## nitrogen replacing a dangling-bond silicon atom back-bonded to three silicon atoms close to the Si(001)–SiO$_2$ interface, at a depth of 0.8 Å in the Si from interface 2
HSE06 hybrid DFT results
remark: one site in one model; shallow levels aren't counted
charge state of lowest formation energy over the whole Si band gap: 0.00 e

## interstitial O near the interface of HfO2/SiO2 on Si(001), 2.0 Å into the amorphous SiO2 from interface 2, the first interface of SiO2 with HfO2, bonded to 2 Hf + 1 Si at charge -2
HSE06 hybrid DFT results
remark: one site in one model; shallow levels aren't counted; the defect moves or rebonds away from this site
charge state of lowest formation energy over the whole Si band gap: -2 e